Computed values

At the DFT-r2SCAN level, Ca<sub>2</sub>IrGa<sub>7</sub> in P-4m2 shows an average atomic basin volume of calcium from Bader analysis of 14.1 Å³, an average atomic basin volume of iridium from Bader analysis of 25.4 Å³ and an average atomic basin volume of gallium from Bader analysis of 19.3 Å³.
According to DFT-r2SCAN, BaCo<sub>2</sub>Ga<sub>2</sub> in Fddd has a B<sub>0</sub> of 57 GPa.
According to DFT-r2SCAN, CaPt in P6<sub>3</sub>/mmc has an EFG tensor eigenvalue V<sub>zz</sub> for Ca of 2.68 ×10²¹ V/m², a calcium electric field gradient (EFG) asymmetry parameter of 0.00, a magnitude of e²qQ/h at the Ca site of 2.65 MHz and a highest-frequency Ca NQR line of 0.567 MHz.
According to DFT-r2SCAN, hollandite KRu<sub>4</sub>O<sub>8</sub> has a wavelength of the dip in reflectivity of 520 nm and a R at the reflectance dip of 17 %.
According to DFT-r2SCAN, MgHfIrPd in F-43m has an interband contribution to ε<sub>2</sub> at 3 eV of 9.5 and an interband contribution to ε<sub>2</sub> at 5 eV of 10.
At the r²SCAN+rVV10 level, Cs3Ca2NpSe6 in C2/m shows a computed E<sub>g</sub> of 0.73 eV.
At the DFT-r2SCAN level, Li2YReN4 in C2 shows an average atomic basin volume of lithium from Bader analysis of 3.5 Å³, an average atomic basin volume of yttrium from Bader analysis of 14.5 Å³, an average atomic basin volume of rhenium from Bader analysis of 12.6 Å³ and an average atomic basin volume of nitrogen from Bader analysis of 19.7 Å³.
According to DFT-r2SCAN, SrTaF<sub>7</sub> in P2<sub>1</sub>/m has an E_above_hull of 0.0 meV/atom, an atomisation energy per atom of 5.60 eV per atom, a theoretical density of 5.66 g cm⁻³ and a formation energy E<sub>f</sub> calculated with spin–orbit coupling (SOC) of -3.826 eV per atom.
According to DFT-r2SCAN, Sr<sub>3</sub>PtAl<sub>3</sub>Ge<sub>2</sub> in P-62m has a ħω_p (intraband, unscreened) of 2.84 eV, a smallest principal Drude plasma energy ħω_p of 2.14 eV, an energy of the lowest plasmon mode of 13.40 eV, a solar absorptivity of the opaque material of 49 %, a visible light transmission (VLT) through a 10 nm film of 23 % and an energy width ΔE of the hyperbolic window of 0.00 eV.
At the DFT-r2SCAN level, LiAuO<sub>2</sub> in I4<sub>1</sub>22 shows an ab-plane hole mass of 5.2 m_0 and a m<sub>h</sub>* along c of 7.1 m_0.
At the DFT-r2SCAN level, CaCuSn in P-6m2 shows a worst-axis resistivity scaling figure of merit ρ<sub>0</sub> × λ of 33.1 ×10⁻¹⁶ Ω m².
At the DFT-r2SCAN level, CaCu<sub>5</sub>P<sub>2</sub> in Immm shows a ħω_p of 4.70 eV, an rms Fermi velocity ⟨v_F²⟩^(1/2) of 6.51 ×10⁵ m/s, a λ × ρ<sub>0</sub> of 15.0 ×10⁻¹⁶ Ω m², a smallest intraband plasma frequency of 4.50 eV, a Drude plasma energy (maximum over directions) of 5.01 eV and a product of resistivity and electron mean free path along the most favourable axis of 13.5 ×10⁻¹⁶ Ω m².